Relaxed structures from a DFT study of Rh on Ir's site at the 1/2⟨110⟩ 60° dislocation in Ir (Fm-3m)

They can include metastable forms and reference structures, such as a clean host or a free molecule. Learned potentials proposed many of the starting structures, and made any amorphous part.

The defect in the dipole's cell (Ir629Rh), relaxed in PBEsol with the first 423 atoms held:
630
Lattice="41.2196 0 -0.6772 1.2199 26.5685 0.7014 0 0 8.1259" pbc="T T T"
Ir 34.02 0.874 -0.262
Ir 29.19 1.041 -0.292
Ir 24.336 1.26 -0.314
Ir 35.643 3.057 -0.193
Ir 30.854 3.17 -0.224
Ir 26.027 3.374 -0.24
Ir 32.51 5.323 -0.163
Ir 27.737 5.492 -0.171
Ir 22.82 5.698 -0.175
Ir 40.429 3.069 -0.131
Ir 37.247 5.254 -0.142
Ir 34.148 7.5 -0.118
Ir 38.822 7.468 -0.115
Ir 29.502 7.641 -0.119
Ir 24.94 7.872 -0.109
Ir 20.484 8.04 -0.073
Ir 35.735 9.694 -0.085
Ir 31.114 9.81 -0.072
Ir 26.536 10.019 -0.053
Ir 16.011 7.983 0.024
Ir 21.998 10.23 -0.01
Ir 32.693 11.983 -0.032
Ir 28.119 12.183 -0.007
Ir 23.564 12.403 0.025
Ir 29.71 14.351 0.036
Ir 17.475 10.246 0.074
Ir 19.005 12.484 0.07
Ir 25.146 14.57 0.064
Ir 15.953 14.682 0.139
Ir 20.551 14.695 0.09
Ir 31.289 16.51 0.081
Ir 26.728 16.74 0.107
Ir 22.118 16.889 0.12
Ir 32.864 18.65 0.14
Ir 12.946 10.178 0.213
Ir 14.444 12.432 0.158
Ir 28.342 18.902 0.157
Ir 23.715 19.074 0.159
Ir 30.177 21.048 0.21
Ir 25.382 21.24 0.206
Ir 11.497 7.925 0.259
Ir 31.897 23.159 0.285
Ir 27.056 23.379 0.269
Ir 28.732 25.497 0.338
Ir 23.893 25.694 0.313
Ir 33.594 25.281 0.363
Ir 2.274 7.549 0.544
Ir 6.922 7.704 0.468
Ir 3.997 3.19 0.607
Ir 0.762 5.301 0.563
Ir 5.506 5.436 0.586
Ir 8.803 3.365 0.669
Ir 10.305 5.602 0.677
Ir 12.145 1.304 0.775
Ir 17.028 1.386 0.948
Ir 13.699 3.519 0.879
Ir 21.9 1.357 1.022
Ir 18.641 3.585 1.041
Ir 36.431 0.846 1.119
Ir 31.609 0.943 1.074
Ir 26.766 1.15 1.052
Ir 33.252 3.097 1.143
Ir 28.447 3.265 1.122
Ir 23.597 3.489 1.104
Ir 15.245 5.711 1.092
Ir 38.034 3.048 1.187
Ir 34.88 5.274 1.2
Ir 39.614 5.263 1.228
Ir 30.131 5.398 1.186
Ir 25.317 5.599 1.183
Ir 20.22 5.746 1.175
Ir 36.484 7.469 1.239
Ir 41.159 7.496 1.235
Ir 31.819 7.558 1.235
Ir 27.206 7.746 1.238
Ir 18.258 8.008 1.315
Ir 22.705 7.995 1.259
Ir 33.421 9.737 1.276
Ir 28.818 9.905 1.289
Ir 24.265 10.141 1.319
Ir 34.992 11.925 1.309
Ir 30.401 12.073 1.334
Ir 19.733 10.259 1.379
Ir 25.842 12.299 1.363
Ir 21.284 12.469 1.398
Ir 31.987 14.239 1.375
Ir 27.432 14.466 1.405
Ir 22.851 14.649 1.43
Ir 13.752 7.978 1.495
Ir 15.216 10.219 1.49
Ir 16.726 12.467 1.462
Ir 13.652 14.636 1.533
Ir 18.251 14.704 1.465
Ir 29.015 16.632 1.451
Ir 24.428 16.827 1.468
Ir 15.171 16.891 1.512
Ir 19.802 16.921 1.481
Ir 30.62 18.785 1.506
Ir 26.037 19 1.513
Ir 16.707 19.131 1.51
Ir 21.382 19.122 1.511
Ir 13.537 21.285 1.504
Ir 18.272 21.353 1.531
Ir 15.081 23.522 1.514
Ir 11.82 25.629 1.454
Ir 12.154 12.372 1.579
Ir 32.638 20.94 1.566
Ir 27.77 21.151 1.564
Ir 23.007 21.306 1.554
Ir 29.471 23.274 1.63
Ir 24.653 23.467 1.613
Ir 19.867 23.557 1.579
Ir 16.652 25.742 1.564
Ir 21.483 25.749 1.647
Ir 9.222 7.81 1.74
Ir 10.664 10.097 1.656
Ir 31.159 25.386 1.703
Ir 26.309 25.604 1.682
Ir 1.602 3.119 1.934
Ir 3.131 5.362 1.928
Ir 4.603 7.618 1.871
Ir 6.399 3.274 1.99
Ir 7.892 5.521 1.958
Ir 9.719 1.218 2.072
Ir 11.224 3.461 2.081
Ir 14.583 1.353 2.225
Ir 19.468 1.397 2.347
Ir 16.165 3.555 2.34
Ir 12.782 5.647 2.277
Ir 34.02 0.874 2.447
Ir 29.19 1.041 2.416
Ir 24.336 1.26 2.395
Ir 21.138 3.581 2.435
Ir 35.643 3.057 2.515
Ir 30.854 3.17 2.485
Ir 26.027 3.374 2.469
Ir 32.51 5.323 2.546
Ir 27.737 5.492 2.538
Ir 17.706 5.741 2.507
Ir 22.82 5.698 2.534
Ir 40.429 3.069 2.577
Ir 37.247 5.254 2.567
Ir 34.148 7.5 2.59
Ir 38.822 7.468 2.594
Ir 29.502 7.641 2.589
Ir 24.94 7.872 2.6
Ir 20.484 8.04 2.636
Ir 35.735 9.694 2.624
Ir 31.114 9.81 2.636
Ir 16.011 7.983 2.732
Ir 26.536 10.019 2.656
Ir 21.998 10.23 2.698
Ir 32.693 11.983 2.677
Ir 28.119 12.183 2.702
Ir 23.564 12.403 2.733
Ir 29.71 14.351 2.745
Ir 17.475 10.246 2.783
Ir 19.005 12.484 2.778
Ir 25.146 14.57 2.772
Ir 15.953 14.682 2.848
Ir 20.551 14.695 2.799
Ir 31.289 16.51 2.79
Ir 26.728 16.74 2.816
Ir 17.486 16.921 2.847
Ir 22.118 16.889 2.828
Ir 32.864 18.65 2.849
Ir 12.688 23.464 2.837
Ir 12.946 10.178 2.922
Ir 14.444 12.432 2.867
Ir 28.342 18.902 2.866
Ir 14.371 19.093 2.871
Ir 19.045 19.142 2.863
Ir 23.715 19.074 2.867
Ir 30.177 21.048 2.919
Ir 25.382 21.24 2.915
Ir 15.905 21.333 2.87
Ir 20.639 21.343 2.898
Ir 17.475 23.554 2.904
Ir 14.233 25.7 2.857
Ir 11.497 7.925 2.968
Ir 31.897 23.159 2.993
Ir 27.056 23.379 2.977
Ir 22.258 23.529 2.953
Ir 28.732 25.497 3.046
Ir 23.893 25.694 3.022
Ir 19.07 25.762 2.969
Ir 33.594 25.281 3.072
Ir 6.922 7.704 3.177
Ir 3.997 3.19 3.316
Ir 0.762 5.301 3.272
Ir 5.506 5.436 3.295
Ir 2.274 7.549 3.253
Ir 8.803 3.365 3.377
Ir 10.305 5.602 3.386
Ir 12.145 1.304 3.484
Ir 13.699 3.519 3.587
Ir 17.028 1.386 3.657
Ir 21.9 1.357 3.731
Ir 18.641 3.585 3.749
Ir 36.431 0.846 3.828
Ir 31.609 0.943 3.783
Ir 26.766 1.15 3.761
Ir 28.447 3.265 3.831
Ir 23.597 3.489 3.813
Ir 15.245 5.711 3.801
Ir 38.034 3.048 3.895
Ir 33.252 3.097 3.852
Ir 34.88 5.274 3.908
Ir 39.614 5.263 3.937
Ir 30.131 5.398 3.894
Ir 25.317 5.599 3.892
Ir 20.22 5.746 3.883
Ir 36.484 7.469 3.947
Ir 41.159 7.496 3.944
Ir 31.819 7.558 3.943
Ir 27.206 7.746 3.947
Ir 18.258 8.008 4.023
Ir 22.705 7.995 3.968
Ir 33.421 9.737 3.985
Ir 28.818 9.905 3.998
Ir 24.265 10.141 4.028
Ir 34.992 11.925 4.018
Ir 30.401 12.073 4.043
Ir 19.733 10.259 4.088
Ir 25.842 12.299 4.071
Ir 21.284 12.469 4.106
Ir 31.987 14.239 4.084
Ir 27.432 14.466 4.114
Ir 22.851 14.649 4.139
Ir 13.752 7.978 4.203
Ir 15.216 10.219 4.199
Ir 16.726 12.467 4.17
Ir 13.652 14.636 4.241
Ir 18.251 14.704 4.174
Ir 29.015 16.632 4.16
Ir 24.428 16.827 4.177
Ir 15.171 16.891 4.221
Ir 19.802 16.921 4.19
Ir 30.62 18.785 4.215
Ir 26.037 19 4.222
Ir 16.707 19.132 4.218
Ir 21.382 19.122 4.219
Ir 13.537 21.285 4.213
Ir 18.272 21.353 4.239
Ir 15.081 23.522 4.222
Ir 11.82 25.629 4.163
Ir 12.154 12.372 4.288
Ir 32.638 20.94 4.275
Ir 27.77 21.151 4.273
Ir 23.007 21.306 4.263
Ir 29.471 23.274 4.339
Ir 24.653 23.467 4.322
Ir 19.867 23.557 4.287
Ir 16.652 25.742 4.273
Ir 9.222 7.81 4.449
Ir 10.664 10.097 4.365
Ir 31.159 25.386 4.411
Ir 26.309 25.604 4.39
Ir 21.483 25.749 4.355
Ir 1.602 3.119 4.642
Ir 3.131 5.362 4.637
Ir 4.603 7.618 4.579
Ir 6.399 3.274 4.699
Ir 7.892 5.521 4.667
Ir 9.719 1.218 4.78
Ir 11.224 3.461 4.79
Ir 14.583 1.353 4.933
Ir 16.165 3.555 5.048
Ir 12.782 5.647 4.985
Ir 29.19 1.041 5.125
Ir 24.336 1.26 5.103
Ir 19.468 1.397 5.056
Ir 21.138 3.581 5.144
Ir 34.02 0.874 5.156
Ir 35.643 3.057 5.224
Ir 30.854 3.17 5.194
Ir 26.027 3.374 5.178
Ir 27.737 5.492 5.246
Ir 17.706 5.741 5.216
Ir 22.82 5.698 5.243
Ir 40.429 3.069 5.286
Ir 32.51 5.323 5.254
Ir 37.247 5.254 5.275
Ir 34.148 7.5 5.299
Ir 38.822 7.468 5.302
Ir 29.502 7.641 5.298
Ir 24.94 7.872 5.308
Ir 20.484 8.04 5.344
Ir 35.735 9.694 5.333
Ir 31.114 9.81 5.345
Ir 16.011 7.983 5.441
Ir 26.536 10.019 5.365
Ir 21.998 10.23 5.407
Ir 32.693 11.983 5.385
Ir 28.119 12.183 5.411
Ir 23.564 12.403 5.442
Ir 17.475 10.246 5.492
Ir 19.005 12.484 5.487
Ir 29.71 14.351 5.454
Ir 25.146 14.57 5.481
Ir 20.551 14.695 5.508
Ir 31.289 16.51 5.499
Ir 26.728 16.74 5.525
Ir 22.118 16.889 5.537
Ir 12.688 23.464 5.546
Ir 12.946 10.178 5.63
Ir 14.444 12.432 5.576
Ir 15.953 14.682 5.556
Ir 17.486 16.921 5.556
Ir 32.864 18.65 5.557
Ir 28.342 18.902 5.574
Ir 14.371 19.093 5.58
Ir 19.045 19.142 5.572
Ir 23.715 19.074 5.576
Ir 30.177 21.048 5.628
Ir 25.382 21.24 5.623
Ir 15.905 21.333 5.579
Ir 20.639 21.343 5.607
Ir 17.475 23.554 5.613
Ir 14.233 25.7 5.565
Ir 11.497 7.925 5.676
Ir 31.897 23.159 5.702
Ir 27.056 23.379 5.686
Ir 22.258 23.529 5.662
Ir 23.893 25.694 5.73
Ir 19.07 25.762 5.678
Ir 33.594 25.281 5.78
Ir 28.732 25.497 5.755
Ir 6.922 7.704 5.885
Ir 3.997 3.19 6.024
Ir 0.762 5.301 5.981
Ir 5.506 5.436 6.003
Ir 2.274 7.549 5.961
Ir 8.803 3.365 6.086
Ir 10.305 5.602 6.094
Ir 12.145 1.304 6.192
Ir 13.699 3.519 6.296
Ir 17.028 1.386 6.366
Ir 21.9 1.357 6.439
Ir 36.431 0.846 6.537
Ir 31.609 0.943 6.492
Ir 26.766 1.15 6.47
Ir 28.447 3.265 6.539
Ir 23.597 3.489 6.521
Ir 18.641 3.585 6.458
Ir 15.245 5.711 6.509
Ir 38.034 3.048 6.604
Ir 33.252 3.097 6.561
Ir 34.88 5.274 6.617
Ir 39.614 5.263 6.645
Ir 30.131 5.398 6.603
Ir 25.317 5.599 6.6
Ir 20.22 5.746 6.592
Ir 36.484 7.469 6.656
Ir 41.159 7.496 6.652
Ir 31.819 7.558 6.652
Ir 27.206 7.746 6.655
Ir 18.258 8.008 6.732
Ir 22.705 7.995 6.677
Ir 33.421 9.737 6.694
Ir 28.818 9.905 6.707
Ir 24.265 10.141 6.737
Ir 34.992 11.925 6.726
Ir 19.733 10.259 6.796
Ir 30.401 12.073 6.752
Ir 25.842 12.299 6.78
Ir 21.284 12.469 6.815
Ir 31.987 14.239 6.792
Ir 27.432 14.466 6.823
Ir 22.851 14.649 6.848
Ir 13.752 7.978 6.912
Ir 15.216 10.219 6.908
Ir 16.726 12.467 6.879
Ir 18.251 14.704 6.882
Ir 29.015 16.632 6.869
Ir 24.428 16.827 6.886
Ir 15.171 16.891 6.929
Ir 19.802 16.921 6.899
Ir 30.62 18.785 6.923
Ir 26.037 19 6.931
Ir 16.707 19.132 6.927
Ir 21.382 19.122 6.928
Ir 13.537 21.285 6.922
Ir 18.272 21.353 6.948
Ir 15.081 23.522 6.931
Ir 11.82 25.629 6.871
Ir 12.154 12.372 6.997
Ir 13.652 14.636 6.95
Ir 32.638 20.94 6.983
Ir 27.77 21.151 6.981
Ir 23.007 21.306 6.971
Ir 29.471 23.274 7.048
Ir 24.653 23.467 7.03
Ir 19.867 23.557 6.996
Ir 16.652 25.742 6.982
Ir 10.664 10.097 7.074
Ir 31.159 25.386 7.12
Ir 26.309 25.604 7.099
Ir 21.483 25.749 7.064
Ir 9.222 7.81 7.158
Ir 3.131 5.362 7.346
Ir 4.603 7.618 7.288
Ir 1.602 3.119 7.351
Ir 6.399 3.274 7.407
Ir 7.892 5.521 7.376
Ir 9.719 1.218 7.489
Ir 11.224 3.461 7.498
Ir 14.583 1.353 7.642
Ir 12.782 5.647 7.694
Ir 19.468 1.397 7.765
Ir 16.165 3.555 7.757
Ir 21.138 3.581 7.852
Ir 17.706 5.741 7.925
Ir 17.486 16.921 8.265
Ir 14.371 19.093 8.289
Ir 19.045 19.142 8.28
Ir 15.905 21.333 8.287
Ir 20.639 21.343 8.316
Ir 12.688 23.464 8.254
Ir 17.475 23.554 8.321
Ir 14.233 25.7 8.274
Ir 22.258 23.529 8.371
Ir 19.07 25.762 8.387
Ir 38.848 0.854 -0.192
Ir 40.367 9.702 -0.11
Ir 37.292 11.902 -0.063
Ir 38.825 14.133 -0.052
Ir 40.343 16.379 -0.071
Ir 34.266 14.158 0.004
Ir 35.823 16.354 0.03
Ir 41.811 18.627 -0.045
Ir 37.31 18.582 0.094
Ir 11.351 14.57 0.23
Ir 35.216 20.876 0.218
Ir 9.859 12.287 0.304
Ir 40.242 20.882 0.271
Ir 36.83 23.016 0.338
Ir 8.376 9.992 0.387
Ir 5.27 12.09 0.448
Ir 6.76 14.385 0.361
Ir 3.666 16.476 0.447
Ir 38.462 25.214 0.426
Ir 3.773 9.811 0.503
Ir 2.172 14.212 0.519
Ir 41.778 23.074 0.463
Ir 2.463 0.95 0.602
Ir 0.671 11.952 0.554
Ir 7.293 1.122 0.677
Ir 38.051 9.682 1.26
Ir 39.592 11.915 1.267
Ir 36.546 14.124 1.335
Ir 41.106 14.163 1.256
Ir 38.085 16.355 1.34
Ir 3.97 20.988 1.333
Ir 2.131 25.278 1.269
Ir 33.557 16.404 1.415
Ir 39.551 18.62 1.4
Ir 5.478 23.208 1.386
Ir 6.985 25.451 1.381
Ir 35.088 18.575 1.477
Ir 12.037 19.035 1.535
Ir 8.787 21.141 1.48
Ir 10.29 23.388 1.456
Ir 9.054 14.484 1.645
Ir 10.546 16.769 1.584
Ir 7.397 18.868 1.627
Ir 37.769 20.859 1.585
Ir 7.565 12.187 1.735
Ir 5.947 16.581 1.711
Ir 39.315 23.041 1.739
Ir 34.341 23.053 1.657
Ir 36.026 25.219 1.744
Ir 6.079 9.894 1.807
Ir 4.466 14.288 1.795
Ir 40.908 25.241 1.844
Ir 0.048 0.887 1.903
Ir 1.461 9.747 1.896
Ir 2.972 12.012 1.861
Ir 1.389 16.413 1.892
Rh 2.839 18.659 1.853
Ir 4.875 1.031 1.996
Ir 1.476 20.941 2.422
Ir 38.848 0.854 2.517
Ir 40.367 9.702 2.598
Ir 37.292 11.902 2.645
Ir 40.343 16.38 2.637
Ir 38.825 14.133 2.657
Ir 34.266 14.157 2.712
Ir 35.823 16.354 2.739
Ir 41.805 18.633 2.664
Ir 3.043 23.114 2.66
Ir 4.558 25.356 2.691
Ir 37.311 18.582 2.803
Ir 6.388 21.053 2.803
Ir 11.166 21.22 2.848
Ir 7.886 23.3 2.779
Ir 9.406 25.544 2.772
Ir 11.351 14.57 2.939
Ir 12.856 16.839 2.896
Ir 9.711 18.96 2.922
Ir 35.218 20.876 2.926
Ir 9.859 12.287 3.013
Ir 8.243 16.68 2.993
Ir 40.235 20.883 2.98
Ir 36.83 23.017 3.046
Ir 8.376 9.992 3.096
Ir 6.76 14.384 3.069
Ir 5.101 18.75 3.075
Ir 38.462 25.214 3.135
Ir 3.773 9.811 3.212
Ir 5.27 12.09 3.157
Ir 2.172 14.21 3.227
Ir 3.665 16.471 3.156
Ir 41.779 23.072 3.173
Ir 2.462 0.949 3.311
Ir 0.671 11.951 3.263
Ir 7.292 1.121 3.386
Ir 38.051 9.683 3.968
Ir 39.591 11.914 3.975
Ir 36.546 14.124 4.044
Ir 41.105 14.16 3.965
Ir 38.084 16.354 4.049
Ir 3.958 20.979 4.033
Ir 2.131 25.278 3.978
Ir 33.558 16.404 4.123
Ir 39.552 18.618 4.107
Ir 5.478 23.206 4.096
Ir 6.986 25.451 4.09
Ir 35.088 18.575 4.186
Ir 12.037 19.035 4.243
Ir 8.787 21.141 4.188
Ir 10.29 23.388 4.164
Ir 10.546 16.769 4.292
Ir 7.394 18.869 4.331
Ir 37.767 20.86 4.294
Ir 7.565 12.187 4.444
Ir 9.054 14.484 4.354
Ir 5.949 16.579 4.419
Ir 39.315 23.041 4.448
Ir 34.34 23.053 4.366
Ir 6.079 9.893 4.516
Ir 4.466 14.287 4.503
Ir 36.026 25.219 4.452
Ir 0.048 0.886 4.612
Ir 1.461 9.747 4.604
Ir 2.971 12.01 4.57
Ir 1.388 16.413 4.594
Ir 2.838 18.649 4.567
Ir 40.908 25.239 4.553
Ir 4.875 1.031 4.705
Ir 1.472 20.931 5.127
Ir 38.848 0.855 5.226
Ir 40.367 9.702 5.307
Ir 40.343 16.377 5.346
Ir 37.292 11.902 5.354
Ir 38.825 14.133 5.366
Ir 34.266 14.158 5.421
Ir 35.824 16.354 5.447
Ir 41.805 18.629 5.373
Ir 3.043 23.112 5.368
Ir 4.557 25.355 5.4
Ir 37.314 18.581 5.512
Ir 6.393 21.055 5.512
Ir 7.887 23.301 5.487
Ir 9.407 25.544 5.48
Ir 11.351 14.57 5.647
Ir 12.856 16.839 5.605
Ir 9.707 18.96 5.63
Ir 35.218 20.876 5.635
Ir 11.165 21.22 5.557
Ir 9.859 12.287 5.722
Ir 8.244 16.68 5.702
Ir 40.236 20.882 5.688
Ir 8.376 9.992 5.804
Ir 6.76 14.385 5.778
Ir 5.107 18.753 5.785
Ir 36.831 23.017 5.755
Ir 38.463 25.214 5.843
Ir 3.774 9.812 5.921
Ir 5.269 12.095 5.865
Ir 2.172 14.212 5.936
Ir 3.665 16.476 5.864
Ir 41.782 23.07 5.883
Ir 2.462 0.949 6.019
Ir 0.671 11.953 5.971
Ir 7.292 1.121 6.094
Ir 38.051 9.683 6.677
Ir 39.591 11.914 6.684
Ir 41.105 14.16 6.674
Ir 2.13 25.278 6.686
Ir 36.546 14.124 6.753
Ir 33.558 16.404 6.832
Ir 38.085 16.354 6.758
Ir 39.553 18.62 6.822
Ir 3.971 20.983 6.753
Ir 5.481 23.209 6.803
Ir 6.987 25.452 6.798
Ir 35.088 18.576 6.895
Ir 8.788 21.142 6.897
Ir 10.29 23.388 6.873
Ir 10.546 16.769 7.001
Ir 7.396 18.868 7.045
Ir 12.037 19.035 6.952
Ir 37.767 20.859 7.002
Ir 9.054 14.484 7.062
Ir 5.95 16.578 7.128
Ir 34.34 23.053 7.074
Ir 6.079 9.893 7.224
Ir 7.565 12.187 7.152
Ir 4.466 14.288 7.214
Ir 39.316 23.04 7.156
Ir 36.026 25.219 7.161
Ir 0.048 0.886 7.32
Ir 1.461 9.747 7.313
Ir 2.971 12.011 7.279
Ir 1.388 16.414 7.311
Ir 2.845 18.65 7.268
Ir 40.907 25.24 7.261
Ir 4.875 1.031 7.413
Ir 1.486 20.928 7.843
Ir 3.042 23.115 8.076
Ir 4.558 25.355 8.108
Ir 6.393 21.055 8.221
Ir 7.888 23.301 8.196
Ir 9.406 25.544 8.189
Ir 12.856 16.839 8.313
Ir 9.71 18.96 8.339
Ir 11.165 21.22 8.265
Ir 8.243 16.68 8.411
Ir 5.109 18.753 8.494
